r2SCAN meta-GGA gives In3Sc2N5 [C2/m] a density of 6.857 g/cm³, a mean distance to the nearest neighbour of 2.278 Å, a lattice constant a of 10.71 Å, a lattice constant b of 3.268 Å, a lattice constant c of 7.979 Å and a β of the conventional cell of 119.0 °.
TASK predicts that CH4N2Se [Pmc21] (at the lattice parameters of CH4N2S) (remark: doubtful: a control may not isolate what it is meant to, or may not be quite as described) has a calculated smallest direct gap of 3.917 eV.
DFT (PBEsol) gives Sr2AuSbO6 [C2/m] a lowest optical phonon at the zone centre (negative if imaginary) of 96.63 cm⁻¹, a mean electronic relative permittivity of 4.968 and a long-wavelength refractive index (mean over directions) of 2.229.
r2SCAN meta-GGA gives MgPt2Al [P4/mmm] ([001] axis strained uniaxially by +0.5%) a volume of 15 Å³ per atom.
rMS-RPBEl gives PdFeCl4 [I-4] (spins parallel) a net moment of 0.7 μB per atom.
HSE06 hybrid DFT gives LaRuSn [P4/nmm] a bulk modulus of 72 GPa.
HLE17 gives C5H13Cl3N2Cd [P21] a mean electron mass of 1.67 electron masses.
r2SCAN meta-GGA predicts that LaTaO4 [I41/a] (under 20 GPa) has a lattice constant a of 5.236 Å, a lattice constant c of 10.79 Å, a density of 8.616 g/cm³ and a mean distance to the nearest neighbour of 1.956 Å.
r2SCAN meta-GGA predicts that Pb3Ge3Si2 [R3m] has a volume of 28 Å³ per atom.
HSE06 hybrid DFT predicts that LaAlSiO5 [C2/c] has a calculated band gap of 6.7 eV.
DFT (PBEsol) gives Ca3Cr2O7 [I4/mmm] (remark: not the ground state) a density of states within about 0.4 eV of the Fermi level of 0.420 states/eV per atom, a spin polarisation near the Fermi level of 82.76 %, a shear modulus (Hill average) of 83.54 GPa, a Young's modulus (Hill average) of 215.7 GPa, an elastic constant C11 of 269.3 GPa and an elastic constant C12 of 147.7 GPa.
r2SCAN meta-GGA predicts that Ba2CuNi3P8 [P-4m2] has a volume of 18 Å³ per atom.